According to RPBE, diffusion of the pair of substitutional C and a vacancy on Si sites along the Σ5 (310)[001] symmetric tilt grain boundary in fluorite CoSi2 (remark: not checked against measurements; a path might leave an antisite behind; a lower path may exist) has a migration barrier (along [1-30]) of 3.27 eV.